First-principles data

- Cd(SH)Br (P6₃mc, No. 186), (11-22)-oriented surface: r²SCAN+rVV10 surface energy 0.3 J m⁻²
- CsRh₁₀Al₈Te₂ (P4/mmm, No. 123): DFT-PBEsol magnetic moment per atom 0.0 μB/atom
- Ti₄SiN₃ (P6₃/mmc, No. 194): DFT-r2SCAN bulk modulus B 232 GPa
- CsLi₂AlAs₂ (Ibam, No. 72), (010)-oriented surface: band alignment in G0W0 (on r²SCAN's bands) IP (G0W0) 2.03 eV, E_vac − E_CBM (G0W0, most stable face) -0.52 eV